At the RPBE ΔSCF on r²SCAN+rVV10 geometries level, a Mo atom (in C5MoO5; bonded to 5 C, and to O of the surface) of reacted Mo(CO)6 (split into C5MoO5 (on Mo and O) and CO (on Mo)) on O-covered Mo(110) (0.50 ML, threefold sites, 2×1) (adsorbed at an areal density of 0.89/nm²) (remark: its lab check passed, but had no case like this; other products may be lower; less sure for a transition metal in a compound) shows a Mo 3d5/2 core-level binding energy relative to E_F (calibrated against one experimental peak) of 228.19 eV and a XPS chemical shift of Mo 3d5/2 from the substrate component of 0.29 eV.